Computed values

Within r²SCAN+rVV10, C12H12Cl4N2Pd (P-1) (remark: doubtful) is found to have a hole effective mass (harmonic mean over directions) of 2.311 m_0.
Within SevenNet-0 (machine-learned potential), monoclinic AlGa3P2As2 (Cm, No. 8) (at 2 GPa) is found to have a cell volume per atom of 21.6 Å3/atom.
Within LDA, NbRu3O8 (C2/m) (at 5 GPa) is found to have an electronic DOS in a window of about ±0.4 eV centered on the Fermi energy of 0.657 states/eV per atom.
Within HLE17, tetragonal AgAlGeO4 (I-4, No. 82) (+1.2% (001) biaxial strain) is found to have an electron band mass of 0.59 m_0.